DFT results

According to HSE06+D3, ScSb5Se3Te6 (space group Cm) has a volume of 30.2 Å³ per atom.

According to DFT-r2SCAN, KAgLa2Cd2F12 (space group P-6) has a volume of 13.8 Å³ per atom.

At the DFT-PBEsol level, Pd7Cu5 (space group C2/m) shows a volume of 13.3 Å³ per atom.

According to DFT-PBEsol, HfTe (space group I41md) has a volume of 22.8 Å³ per atom.

According to GFN1-xTB (tight binding), CaPb4Te5 (space group I4/m) has a volume of 29.1 Å³ per atom.

At the DFT-r2SCAN level, Ba2Mg5Si3 (space group P4mm) shows a volume of 25.5 Å³ per atom.

At the EAM (force field) level, TaTi2Mo5 (space group P42/mmc) shows a volume of 16.2 Å³ per atom.

At the LAK level, Pb7Ga2 (space group P-31m) shows a volume of 32.4 Å³ per atom.

According to r2SCAN+rVV10, SrGe2I6 (space group C2/m) has a volume of 39.2 Å³ per atom.

According to MACE-MPA-0 (machine-learned potential), YScO4 (space group Cm) has a volume of 12.1 Å³ per atom.

According to DFT-r2SCAN, RhCoP (space group P4/nmm) has a volume of 11.8 Å³ per atom.

According to DFT-PBEsol, Tl2LiMnH6 (space group P-3m1) has a volume of 11.7 Å³ per atom.

At the r2SCAN+D3(BJ) level, V3Cu (space group Cmmm) shows a volume of 12.5 Å³ per atom.

At the HSE06+D3 level, Hf3ZrTiSe10 (space group Cm) shows a volume of 25.0 Å³ per atom.

At the DFT-PBEsol level, Ti3Pd3Ge2Si (space group P-62m) shows a volume of 14.9 Å³ per atom.

According to DFT-PBEsol, Ni2InZn (space group I4/mmm) has a volume of 13.2 Å³ per atom.